Calculated properties

[DFT-r2SCAN] Fe3Ni2Rh [Cmmm]: electrons per atom (filled shells, Fe 3d) = 6.6, band centre from the Fermi level (filled shells, Fe 3d) = -3.14 eV, electrons per atom (filled shells, Ni 3d) = 8.8, band centre from the Fermi level (filled shells, Ni 3d) = -2.37 eV, electrons per atom (filled shells, Rh 4d) = 8.4, band centre from the Fermi level (filled shells, Rh 4d) = -2.84 eV